DFT results

HSE run on α-alumina in R3̄c, defect pair of nitrogen on the oxygen site and fluorine on the oxygen site (NO–FO), charge -1, spin 1/2, about C1 symmetry, nucleus: O with 4 Al at 1.82 to 2.11 Å, 2.11 Å from the atom with the most spin (remark: this charge is never the stable one) finished: Fermi contact hyperfine coupling a_iso of ¹⁷O = -89.6 MHz, anisotropic ¹⁷O hyperfine coupling constant b (A∥ = a + 2b) = -5.32 MHz, ¹⁷O quadrupole coupling constant = 2.25 MHz, asymmetry parameter η = 0.40, ∫(ρ↑ − ρ↓) dV over the atom's Voronoi cell = 0.048 electrons, PAW-sphere s spin population of the atom = 0.009 electrons
r2SCAN with a full core hole run on amorphous 1:2:1 indium-gallium-zinc oxide, O atom (neighbours Ga at 1.91 Å (which has 3 O), In at 2.09 Å (6 O), In at 2.10 Å (6 O); 3.18 Å from the defect) at an O vacancy (charge 0; the missing O was bonded to 1 In and 2 Ga; nearest metals Ga at 1.5 Å, Ga at 1.8 Å, In at 2.9 Å, In at 2.9 Å and Zn at 3.2 Å), broadened by 1 eV, energy scale aligned to the experimental peak of ZnO (remark: not checked against measurements; a learned potential made the glass) finished: maximum cross-section σ_max of the 1st of 2 O K-edge absorption peaks = 0.87 Mb, O K-edge XANES peak height (absolute cross section, 2nd of 2 peaks) = 0.79 Mb
GGA-PBEsol run on P21/c-phase Hf₀.₅Zr₀.₅O₂ with 6.25% of the cation sites taken by La and 3.12% of the anion sites taken by H, cell and ions relaxed to zero stress, single Hf₁₅Zr₁₅La₂O₆₂H₂ SQS cell (remark: not checked against measurements) finished: E − E_Pca2_1 = -27.7 meV per formula unit
HSE06-D3(BJ)//r2SCAN+rVV10 run on bulk crystalline InF₃ in R-3c, etch reaction InF3(s) + 3 CF3COOH(g) → In(CF3COO)3(g) + 3 HF(g) (remark: only r2SCAN+rVV10 has a lab check's verdict) finished: overall reaction energy per atom removed = 2.06 eV
DD-PBE0 on HSE06 geometries run on ordered Hf₀.₅Zr₀.₅O₂ in Pc, defect pair of silicon on the hafnium site and silicon on the hafnium site (SiHf–SiHf), polar orthorhombic phase, Hf and Zr in alternate (001) planes, charge +1, spin 1/2, about C1 symmetry, nucleus: Zr with 7 O at 2.09 to 2.29 Å, 3.7 Å from the atom with the most spin (remark: a lower, rearranged state exists; the isotropic part is numerically unsure by about 3 MHz; the isotropic part lacks core polarization) finished: isotropic hyperfine parameter a for zirconium-91 = 2.46 MHz
HSE06 on r2SCAN geometries run on amorphous In-Ga oxide (In:Ga = 1:1), O atom (bonded to 2 In and 1 Ga; 3.57 Å from the defect) at an O vacancy (charge +2; the missing O was bonded to 3 In and 1 Ga; nearest metals In at 2.0 Å, In at 2.1 Å, Ga at 2.3 Å, In at 2.5 Å and Ga at 3.3 Å) (remark: such values missed their lab check; a learned potential made the glass; the sign means little, as η is near 1) finished: ¹⁷O C_Q = 4.34 MHz
DD-PBE0 on HSE06 geometries run on Si2N2O in Cmc21, Al on Si's site next to B on Si's site, charge -1, spin 1/2, about C1 symmetry, nucleus: Al with 1 O at 1.71 Å and 3 N at 1.80 to 1.90 Å, part of the defect, 1.9 Å from the atom with the most spin (remark: the isotropic part lacks core polarization) finished: isotropic component of the aluminum-27 hyperfine interaction = -25.4 MHz, ²⁷Al anisotropic hyperfine constant b (A∥ = a + 2b) = 0.36 MHz
ωB97X-D3(BJ) run on the product complex of the gas-phase protolysis Rh(OH)2F4 + H2O → Rh(OH)3F3 + HF, quartet finished: H-F bond distance (bond that forms during the reaction) = 0.96 angstrom, Mayer bond order for the hydrogen–fluorine bond established in the course of the reaction = 0.87
LAK on r2SCAN geometries run on amorphous In-Zn oxide (In:Zn = 1:3), O atom (bonded to 2 In and 2 Zn at 1.93 to 2.44 Å), defect-free, quenched sample 6 (remark: such values missed their lab check; a learned potential made the glass) finished: ¹⁷O C_Q = 3.32 MHz
r²SCAN run on an extra Bi atom in amorphous W50Si20N30, relaxed from the largest voids, mean over sites (remark: this method missed its lab check; a learned potential made the glass; other atoms move most in some hops; some hops don't start from their lowest state; some hops end in hardly any well; single hops understate the barrier to diffusion) finished: smallest single-jump activation barrier = 2.62 eV, transition-state solution energy for the easiest hop, relative to bulk bismuth = 5.06 eV
r2SCAN+rVV10 run on one Ca atom on free-standing monolayer 1H-WSe2 with a vacancy of one W and three of its Se neighbours (cut from the upper face) (remark: not checked against measurements; leaving the opening costs more) finished: crossing barrier from the upper face to the lower face, with the landed adatom as initial state = 0.85 eV, crossing barrier from the lower face to the upper face, with the landed adatom as initial state = 0.54 eV, Eb for penetration through the sheet, from the most stable site = 0.99 eV
ωB97M-V/SMD//B3LYP-D4 run on intermediate in the aqueous cleavage of the Si-N bond of Si(OSiH3)2(NH2)-NHSiH3 (a cluster model of silicon oxynitride) by OH⁻ with N(CH3)4⁺, 3 further explicit waters, etchant at 1 mol/L, its parts already together, associative path; at this point: adduct finished: bond order (Wiberg) of the Si–N linkage to the departing fragment = 0.74, partial charge on the central Si from IAO population analysis = 1.76 e, net atomic charge of the leaving N from IAO population analysis = -1.17 e
RPBE run on single ruthenium adatom on ruthenium (0001) with a quarter-monolayer chlorine coverage (remark: not checked against measurements; the adatom is metastable, as it's lower once it enters or rearranges the surface; it may sink or react before it hops; the added element's arrangement is assumed) finished: lowest hopping diffusion barrier = 0.675 eV
optB88-vdW//rev-vdW-DF2 run on the reaction Sc(CH3)Cp2* → ScCp2* + CH3* on Al/Sc-terminated Al3Sc(111) (remark: the same calculation in rev-vdW-DF2 missed its lab check; an adsorbate's ring lies on the surface, and has nearly left its metal) finished: Ea from the adsorbed reactant = 0.25 eV
HSE06 ΔSCF on r2SCAN+rVV10 geometries run on Ge(100)-2×1 surface saturated with H–Ge–Ge–OH dimers, all oriented the same way within a row, O atom (bonded to Mo; accepting an H bond from O; one of 2 alike) of intact adsorbed MoO2Cl2, adsorbate coverage of 0.78 per nm² (remark: not checked against measurements; less sure, as electrons probably drifted into a level that the hole pulls down) finished: EB(O 1s) − EB(O 1s, O bonded to Mo in MoO₂Cl₂ gas) = -2.56 eV
r²SCAN run on amorphous 3:1:1 indium-gallium-zinc oxide, O atom (bonded to 2 In and 1 Ga; to 3 In and 1 Ga without the defect; 1.82 Å from the defect) at interstitial H (charge -1; as a hydroxyl; nearest metals Ga at 2.5 Å, In at 2.7 Å, Ga at 2.7 Å, In at 2.9 Å and Ga at 3.1 Å) (remark: such values missed their lab check; a learned potential made the glass; it may ionize in a larger cell; metals trap two of the electrons, and in HSE06 such forms are almost never as stable as charge +1; includes a lasting rearrangement of the glass) finished: ¹⁷O C_Q = -3.32 MHz, electric field gradient asymmetry parameter = 0.88